DFT results

Crystal & Symmetry & System & Functional & Remark & Result \\
\hline
clean (110) facet of W & - & reaction Hf(MeCp)2Me(OMe) → C14H19HfO* + H* (by C-H scission; Hf(MeCp)2Me(OMe) = methoxo(methyl)bis(methylcyclopentadienyl)hafnium) at a full inhibitor layer of acetic acid (bound by AcOH → C2H3O2* + ½ H2; 7.4 per nm²), less one molecule per cell,, cell footprint 1.48 nm², gas pressure set to 10 Pa & transition-state theory on r²SCAN+rVV10 & not checked against measurements; an unconfirmed saddle; with estimated vibrations & Arrhenius Ea of the reaction from the adsorbed state at 250 °C 2.14 eV; log10(A / s⁻¹) for the reaction from the adsorbed state at 250 °C 10.7; log10 of the forward rate constant from the adsorbed state (s⁻¹) at 250 °C -10.0; log10 of the reaction probability per surface collision at 250 °C -24.6 \\
molecule of O2 occupying an interstice in an amorphous oxide of In and Zn in the atomic ratio 1:2 & - & charge -1, as a superoxide ion, with O bonded to Zn at 2.03 Å, Zn at 2.27 Å, and O bonded to Zn at 2.15 Å, Zn at 2.37 Å & r2SCAN & a learned potential made the glass & bond distance R_O–O 1.339 Å; highest local vibrational mode frequency of the defect (harmonic, frozen host) 1102 cm-1; average Bader charge of those O atoms -0.41 e \\
a-InGaZnO4 obtained at a quenching rate of 270 K ps⁻¹ & - & O atom (bonded to 2 In and 2 Ga; 2.87 Å from the defect) at an O vacancy holding one H (charge +1; as H on metal; the missing O was bonded to 1 In and 2 Zn; nearest metals Zn at 1.8 Å, In at 2.2 Å, Zn at 2.3 Å, In at 2.8 Å and Ga at 3.1 Å) & r2SCAN & not checked against measurements; a learned potential made the glass; includes a lasting rearrangement of the glass; without the cell's charged background, about 0.2 eV higher per unit of positive charge; with the core hole its sign may differ & initial-state O 1s core-level binding energy shift relative to the O average in the defect-free film 0.03 eV; O 1s binding energy shift in the initial-state approximation, relative to the same atom without the defect 0.10 eV \\
gaseous SO2F & - & name: fluorodioxosulfur & PBE0-D3(BJ)//ωB97X-D3(BJ) & not checked against measurements & vertical ionisation energy (VIE) 12.02 eV; adiabatic ionization potential 10.75 eV; vertical EA 2.84 eV; first VDE of the corresponding monoanion 4.27 eV \\
F-covered Nb(110) (7.3 F atoms per nm² on the terrace) & - & etch step *NbO + *F → NbOF(g) (the Nb is an adatom, and takes F from the terrace), periodic surface cell, 1.23 nm² in area & r²SCAN+rVV10 & - & zero-point-energy contribution to the activation barrier -0.03 eV \\
isolated neutral Pd–Sb atom pair & - & pair energy minus the sum of the isolated-atom energies, lowest state found & scalar-relativistic LDA & not checked against measurements & E_int at R = 0.35 Å 8886.0 eV; E_int at R = 0.4 Å 6133.4 eV; E_int at R = 0.45 Å 4433.4 eV; E_int at R = 0.5 Å 3300.7 eV; E_int at R = 0.6 Å 1876.4 eV; E_int at R = 0.7 Å 1075.3 eV \\
4H-SiC & P63mc & Hf on Si's site, 4H polytype, quasi-cubic (k) Si site, neutral, averaged over directions & HSE06 (partly with r²SCAN force constants) + T-matrix and Boltzmann transport & the same calculation in r2SCAN missed its lab check; rough, as it's largely extrapolated to long waves; from a small supercell, whose images affect the defect strongly & phonon thermal conductivity at 300 K and a defect density of 1 × 10²¹ cm⁻³ 39.6 W/m·K \\
CH3C(CH2)N adsorbed on N-terminated ε-TaN(10-11) & - & - & optB88-vdW//rev-vdW-DF2 & the same calculation in rev-vdW-DF2 missed its lab check & formation energy w.r.t. CH4(g) + NH3(g) + H2(g) 0.48 eV \\
single interstitial Cu atom in a-GeSe2 & - & in charge state +1, EF = (E_VBM + E_CBM)/2, averaged over the most favourable site per cell & PBEsol on r²SCAN geometries & not checked against measurements; a learned potential made the glass; the guest binds to a flaw of the glass in some cells; the glass settled further in some cells & E_sol vs. bulk Cu 0.02 eV; solution energy relative to a free Cu atom -4.06 eV \\
otherwise H-covered Si(001)-2×1 & - & reaction PH2C(CH3)3(g) → PHC(CH3)3* + H* (dissociative adsorption) at neighbouring atoms of two dimers in one row (bare Si and bare Si), 2.36 nm² cell & rev-vdW-DF2//r²SCAN+rVV10 & r2SCAN+rVV10 missed its lab check on barriers & activation energy from the adsorbed state 0.17 eV; ETS − E(separated reactants) -1.41 eV; Ea,rev 1.26 eV \\
amorphous phase of In-Ga-Zn-O with 1:3:2 cation stoichiometry & - & Ga atom (bonded to 5 O; 3.33 Å from the defect) at interstitial H (charge -1; as H on metal; nearest metals Ga at 1.6 Å, Zn at 1.8 Å, Ga at 3.0 Å, Ga at 3.3 Å and Zn at 3.4 Å) & LAK on r²SCAN geometries & such values missed their lab check; a learned potential made the glass; usually not the lowest form at this charge & quadrupole interaction constant C_Q of the ⁷¹Ga nucleus -13.3 MHz \\
Si3Ge:As (P-4m2, [As] = 7.5×10²⁰ cm⁻³, 6.25% of Ge sites) & - & non-SOC calculation, ordered alloy host at its undoped r2SCAN lattice constants, periodic neutral impurity array & TASK on r²SCAN geometries & the same calculation in HSE06 missed its lab check & rigid-band conductivity effective mass of the pure host at the same free-electron density 0.433 m_0; unscreened plasma energy of the undoped host in the rigid-band approximation at the same electron concentration 1.55 eV \\
Pt7Cu & Fm-3m & - & r2SCAN & not checked against measurements & squared intraband plasma frequency in energy units, ħ²ω_p² 54.2 eV² \\
gas-phase reaction Hf(OMe)4 + NH3 → Hf(NH2)(OMe)3 + MeOH & - & - & r²SCAN-D4//PBE0-D3(BJ) & not checked against measurements & reaction enthalpy ΔHr at T = 298 K 73.6 kJ/mol \\
gas-phase reaction [Zn(NHMe)2]2 → 2 Zn(NHMe)2 & - & - & r²SCAN-D4//PBE0-D3(BJ) & not checked against measurements & ΔH_diss at 298 K 147.3 kJ/mol \\
S at the Σ9 (114)[1-10] symmetric tilt grain boundary in fcc Ir & - & one solute atom per 1.25 nm² & r2SCAN & this method missed its lab check & segregation energy at the most stable site, relative to a substitutional site in bulk Ir (negative = favorable segregation) -1.72 eV \\
CCHCHCHC adsorbed on Si-terminated Mo5Si3(110) & - & - & rev-vdW-DF2 & - & d(C_ads–Si_surf), shortest 1.86 Å; d(C_ads–Mo_surf), shortest 2.27 Å; maximum C-C bond length within the adsorbate 1.45 Å; d_max(C-H) within the adsorbate 1.10 Å \\
gaseous Hf(NH2)3 & - & name: triamidohafnium & B2GP-PLYP-D3(BJ)//ωB97X-D3(BJ) & not checked against measurements & vertical ionisation energy (VIE) 5.90 eV; adiabatic ionization potential 5.78 eV; vertical EA 0.23 eV; electron affinity (adiabatic) 0.32 eV; first VDE of the corresponding monoanion 0.47 eV \\
the gas-phase reaction Fe(mmp)2 → Fe(mmp) + mmp & - & mmp: 1-methoxy-2-methyl-2-propoxo & ωB97M(2)//PBE0-D3(BJ) & not checked against measurements & BDE at 298 K 453.1 kJ/mol \\
the gas-phase ion-pair formation e⁻ + GeMe3(O2CH) → GeMe2(O2CH)⁺ + CH3⁻ + e⁻ & - & - & ωB97M-V//ωB97X-D3(BJ) & not checked against measurements & reaction threshold energy from thermochemistry at 0 K 9.45 eV \\
Rh growth on Rh(111) by thermal ALD, half-cycle A: RhH(CO)4, half-cycle B: H2 & - & doses: 10 Pa for 2 s then 100 Pa for 10 s, with 5 s purges & a mean-field microkinetic model on RPBE//rev-vdW-DF2 (worse than guessing on published processes) & this model missed its lab check; the model has no sink for the precursor's carbon, so any that stays limits growth; unlimited, CVD-like growth from an endless supply of gas & net growth per cycle (GPC) of Rh at 100 °C 3200 atoms/nm²; net growth per cycle (GPC) of Rh at 200 °C 160000 atoms/nm²; net growth per cycle (GPC) of Rh at 300 °C 150000 atoms/nm²; net growth per cycle (GPC) of Rh at 400 °C 140000 atoms/nm² \\
non-crystalline SiCN hydrogenated to 21 at.% H (cell formula Si46N32C26H28) & - & one NH3 molecule & transition-state theory on r²SCAN+rVV10 & not checked against measurements; the glass is a bond-switching model; for the intact gas, which may also react with the glass; uncertain by an order of magnitude or more; a real film may be far more permeable; in some cells one of the path's saddles is unconfirmed, so the barrier may be too low, or a lower path may be missing, or counted from a lower form of the glass & log10 of the permeability coefficient in mol/(m·s·Pa) at infinite dilution and 200 °C, median over 5 simulation cells -37.2; log10 of the permeability coefficient in mol/(m·s·Pa) at infinite dilution and 400 °C, median over 5 simulation cells -30.8 \\
gas-phase reaction HfCl4 + SiH3OSiOSiH3 → Hf(SiCl(OSiH3)2)Cl3 & - & second reactant: a molecular model of a twofold Si, which is a silylene; surface modeled: silica & ωB97M-V//ωB97X-D3(BJ) & not checked against measurements & relative enthalpy ΔH of the singlet TS in step 1 of 2 at 298 K (separated reactants as zero) -45.0 kJ/mol \\
bare TiN(100) & - & Cl atom (in C3H7Cl2Si; bonded to Si, and to Ti of the surface; one of 2 alike) of reacted Si(nPr)Cl3 (split into C3H7Cl2Si (on Ti) and Cl (on Ti)), coverage 0.86 per nm² & PBEsol ΔSCF on r²SCAN+rVV10 geometries & its lab check passed, but had no case like this; other products may be lower & Cl 2p3/2 core-level binding energy relative to EF (calibrated against one experimental peak) 199.73 eV \\
gas-phase reaction GeH3(NEtMe) → GeH3(NHMe) + C2H4 & - & - & transition-state theory on ωB97M(2)//PBE0-D3(BJ) & not checked against measurements & log10 of the HPL rate constant k∞ in s⁻¹ at 200 °C -16.9; log10 of the HPL rate constant k∞ in s⁻¹ at 300 °C -11.6; log10 of the HPL rate constant k∞ in s⁻¹ at 400 °C -7.9 \\
surface decomposition of CH3C(CH)N* to CH3C(C)N* + H* on the Al termination of Al3Ta(110) & - & - & optB88-vdW//rev-vdW-DF2 & not checked against measurements & reaction energy with each species adsorbed separately 0.45 eV \\
unimolecular gas-phase decomposition of Ru(CO)2(NH3) to Ru(CO)2 + NH3 & - & - & PBE0-D3(BJ)//ωB97X-D3(BJ) & not checked against measurements & BDE at 0 K 1.42 eV \\
gaseous TaCl5(OH2) & - & name: aquapentachlorotantalum & PBE0-D3(BJ)//ωB97X-D3(BJ) & not checked against measurements & vertical ionisation energy (VIE) 10.30 eV; adiabatic ionization potential 9.66 eV; vertical EA 2.00 eV; electron affinity (adiabatic) 2.34 eV; first VDE of the corresponding monoanion 2.71 eV \\
gas-phase reaction In(OH) → In + OH & - & - & PBE0-D3(BJ) & not checked against measurements; spin-orbit coupling is treated only roughly & BDE at 298 K 379.3 kJ/mol; reaction entropy ΔSr (298 K, 1 bar) 102 J/(mol K) \\
bare Mo(110) & - & MoO2Cl2 adsorbed on a full inhibitor layer of pyrrole (bound by pyrrole → C4H4N* + ½ H2; 4.6 per nm²), 1.54 nm² cell & r²SCAN+rVV10 & the adsorbed precursor is ionized, so this holds only at about one per cell & closest Mo···H contact, Mo of the molecule to H of an inhibitor 2.98 Å; height of the precursor's Mo relative to the undisturbed layer's topmost non-H atom 0.9 Å; total Bader charge of the adsorbed molecule -0.41 e \\
conversion of the ring substituent C(CH)(CH3) to C(C)(CH3) in adsorbed cyclo[C(C(CH)(CH3))CCHC(CH3)(O)CHCH], with release of H* onto Ru(10-11) & - & - & RPBE//rev-vdW-DF2 & - & activation energy (Ea) relative to the adsorbed reactant state 0.63 eV \\
unimolecular gas-phase decomposition of Si(SiH3)F to SiF + SiH3 & - & - & CCSD(T)//ωB97X-D3(BJ) & not checked against measurements & BDE at 0 K 2.39 eV \\